Hf2N in P-3m1; r2SCAN meta-GGA; unit-cell parameter a 3.225 Å; c 5.162 Å; density ρ 13.25 g/cm3; avg. NN distance r$_{NN}$ 2.259 Å; minimum nearest-neighbour distance 2.259 Å
HgCd$_{2}$ intermetallic in #139, (001) facet, thickness t = 17.3 Å; DFT-LDA (remark: doubtful: it includes the strain energy of another functional's geometry); γ$_{surf}$ 1.02 J m⁻²
Sr$_{2}$PdAg intermetallic in #11, O$_{\mathrm{i}}^{0}$ center, periodic cell with 32 atoms; HSE06 hybrid DFT; near-Fermi-level density of states (DOS, window half-width ≈ 0.4 eV) 0.372 states/eV per atom
In4AlP3Sb2 in I-4m2, (100) surface, 6.4 Å film; AM05 (remark: doubtful: it includes the strain energy of another functional's geometry); γ$_{surf}$ 0.60 J m⁻²
CaLa$_{2}$Ag$_{6}$ intermetallic in #191; r2SCAN meta-GGA; volume 24.3 Å3/atom
Zr2Pt3S5Se5 in P3m1, Te substituting for Se (site 5 of 5), 1 in 15; r2SCAN+D3(BJ); unit-cell parameter a 3.675 Å; c 28.03 Å; average bond length at the dopant site (3 nearest neighbors) 2.883 Å; atomic volume change ΔΩ/Ω$_{0}$ 0.726 %
Fe$_{5}$GaSn$_{2}$ intermetallic in #65; GGA-PBEsol; near-Fermi-level density of states (DOS, window half-width ≈ 0.4 eV) 1.025 states/eV per atom; electron spin polarization in an energy window around E$_{F}$ -47.97 %; maximum spin magnetic moment on a single atom 2.438 μB
K$_{2}$NaSbO$_{4}$ in #82, (100) facet, thickness t = 15.3 Å; r2SCAN meta-GGA; calculated direct gap E$_{g}$,dir 3.058 eV
Zr$_{2}$I$_{2}$BrCl in #1; HSE06+D3(BJ); volume 27.1 Å3/atom
Ir$_{2}$As$_{2}$TeSe in #4; GGA-PBEsol; hole effective mass m$_{h}$* harmonically averaged over directions 0.374 m_e; VRH shear modulus G 99.11 GPa; isotropic Young's modulus in the Voigt–Reuss–Hill (VRH) scheme 247.7 GPa; Γ-point frequency of the computational cell's topmost phonon branch 266.7 cm-1; median optical excitation energy 3.462 eV; energy of mixing ΔE$_{mix}$ (reference states: IrAsTe and IrAsSe, both in space group P213) 26.27 meV per atom
Hf$_{3}$Ir$_{2}$RhAl$_{3}$ intermetallic in #189; MACE-MPA-0 (machine-learned potential); VRH shear modulus G 50.75 GPa; isotropic Young's modulus in the Voigt–Reuss–Hill (VRH) scheme 138.5 GPa; single-crystal elastic constant C11 262.3 GPa; single-crystal elastic constant C12 140.0 GPa; single-crystal elastic constant C13 162.4 GPa; single-crystal elastic constant C33 161.2 GPa
cadmium mercury zinc sulfide (CdHg$_{4}$ZnS$_{6}$) in #8; r2SCAN+SOC; hole effective mass m$_{h}$* harmonically averaged over directions 0.180 m_e
zincblende MgSe, Cr$_{\mathrm{Mg}}$ center, 12.5% Cr substitution; Hartree-Fock; total magnetization of the cell 4 μB; maximum spin magnetic moment on a single atom 3.777 μB
strontium platinum gold arsenide (Sr$_{2}$Pt$_{3}$AuAs$_{4}$) in #115; optB88-vdW; near-Fermi-level density of states (DOS, window half-width ≈ 0.4 eV) 0.398 states/eV per atom
Ca$_{9}$Te$_{2}$SeC$_{9}$ in #189; DD-RSH-CAM; median optical excitation energy 6.398 eV
niobium sulfide (Nb$_{3}$S$_{4}$) in #176, Sb$_{\mathrm{Nb}}$ center, 1 of 12 replaced; GGA-PBEsol; energy of substitution 4.21 eV
wurtzite ZnSe, Sb$_{\mathrm{Se}}$ center, 1 of 18 replaced; r2SCAN+D3(BJ) (remark: doubtful); total magnetization of the cell 0.989 μB
Pt$_{4}$In intermetallic, (100) thin film, roughly 9 Å in thickness, corresponding to a {310} face of the cubic parent; TM; work function φ 4.99 eV
YPdGa2Al4 in P4/mmm, neutral Pd vacancy, 32-atom cell; HSE12s; near-Fermi-level density of states (DOS, window half-width ≈ 0.4 eV) 0.204 states/eV per atom
CaPS$_{3}$ in #148, P$_{\mathrm{S}}^{0}$ center, periodic cell with 40 atoms; r2SCAN+D3(BJ); total magnetization of the cell 1 μB; maximum spin magnetic moment on a single atom 0.360 μB
Pt$_{3}$Cu$_{2}$Al$_{10}$ intermetallic in #12, Al$_{\mathrm{Pt}}^{0}$ center (site 1 of 2), periodic cell with 45 atoms; r2SCAN+SOC; near-Fermi-level density of states (DOS, window half-width ≈ 0.4 eV) 0.320 states/eV per atom
Ba$_{2}$CuZn$_{3}$Sn$_{4}$ intermetallic in #21, Al$_{\mathrm{Sn}}$ center (site 1 of 3), 1 of 12 replaced; GGA-PBEsol (remark: doubtful); near-Fermi-level density of states (DOS, window half-width ≈ 0.4 eV) 0.319 states/eV per atom
Ag2Sn in C2/m; r2SCAN meta-GGA; unit-cell parameter a 9.770 Å; cell length b 4.247 Å; c 6.004 Å
scandium indium sulfide (ScInS$_{3}$) in #11, atomically thin sheet, 1 layer thick; vdW-DF2 (remark: doubtful: it includes the strain energy of another functional's geometry); formation energy from the elements -1.28 eV per atom